[SOGGA] InGaSSe, Mg_{Ga} center in a sheet, sublattice concentration 1/9: ionization energy = 5.66 eV
[PBEsol+D3(BJ)] BeCdSSe (#156), (11-20) surface plane, 13.3 Å thick film: ionization energy = 5.20 eV
[HISS] ScSe2 (#12), (001) surface plane, 10.4 Å thick film: ionization energy = 6.09 eV
[rVV10] dehydroxylated pyrophyllite (Al2Si4O11), 2D slab, 2L: ionization energy = 7.07 eV
[HISS] Fr2AsOF5 (#107), (100) surface plane, 9.5 Å thick film: ionization energy = 7.65 eV
[r²SCAN] In3Ga2As2Sb3 (#160), (11-20) surface plane, 4.4 Å thick film: ionization energy = 5.16 eV
[mBEEF] Rb2PBr5 (#107), (100) surface plane, 15.4 Å thick film: ionization energy = 6.20 eV
[GGA-PBEsol] GaAlAsSb (Pmm2), (100) surface, 18.8 Å film: ionization energy = 4.69 eV
[GGA-PBEsol] Pb3SeTe2 (#15), (010) surface plane, 13.4 Å thick film: ionization energy = 4.72 eV
[r²SCAN] CdSnO3 (P21/m), (010) surface, 6.5 Å film: ionization energy = 6.46 eV
[HSE] Ba2SrAl2As4 (#12), (010) surface plane, 6.2 Å thick film: ionization energy = 3.31 eV
[HSEsol] ordered Ga0.4Al0.6P (#160), (11-20) surface plane, 5.8 Å thick film: ionization energy = 6.06 eV
[HSE] Cs4BeP2 (#166), (10-10) surface plane, 8.6 Å thick film: ionization energy = 1.64 eV
[vdW-DF-cx] In2V2O7 (#12), (110) surface plane, 10.3 Å thick film: ionization energy = 5.57 eV
[GGA-PBEsol] CuGeAsS (#160), (11-20) surface plane, 3.8 Å thick film: ionization energy = 5.29 eV
[r²SCAN] InAl3P2As2 (#8), (010) surface plane, 6.0 Å thick film: ionization energy = 5.62 eV
[HSE06+D3(BJ)] Ac2SiBr2 (#164), 2D slab, 3L: ionization energy = 4.92 eV
[GGA-PBEsol] Ag2CdSiS2Se2 (#42), (110) surface plane, 14.1 Å thick film: ionization energy = 5.87 eV
[HISS] In3SeF7, 2D slab (remark: doubtful): ionization energy = 8.75 eV
[HISS] Na3SbCo2O6 (#12), (010) surface plane, 9.1 Å thick film: ionization energy = 5.73 eV
[GAM] Cd2HgTe3 (Pmn21), (100) surface, 6.9 Å film: ionization energy = 5.05 eV
[HSE] FrLi2As, (010)-cut slab, thickness: approx. 14 Å, indexing: ordered cell, substitution: Ag for outermost Li: ionization energy = 3.23 eV
[vdW-DF3-opt2] Cu2InAlS2Se2 (#5), (100) surface plane, 13.8 Å thick film: ionization energy = 4.98 eV
[TM] Tl2CO3 (thallium carbonate) (#12), (001) surface plane, 6.4 Å thick film: ionization energy = 5.34 eV